Calculated properties

## PdGe2O6 (P-31m), temperature: 300
r2SCAN results
c-axis lattice thermal conductivity at 300 K from the Boltzmann transport equation with r2SCAN: 39.59 W/(m·K)
increase in κ_L from natural abundance to isotopically pure at 300 K in r2SCAN: 5.3 %

## Pt3LaCa6 (P63mc)
r2SCAN results
elastic shear modulus: 14 GPa
Young's modulus (Y): 38 GPa

## tetragonal HfO2
PBEsol results
ε_inf: 5.18
frequency of the lowest-lying optic mode at the zone centre: 77 cm-1
top of the phonon spectrum at Γ with the LO–TO correction applied: 702 cm-1
average frequency ω_avg of the polar lattice vibrations: 81 cm-1
expt.: HfO2 (phase not stated): electronic permittivity = 4 (from refractive index squared)

## Zr3GeO (Cmcm)
r2SCAN results
volume: 16.8 Å3/atom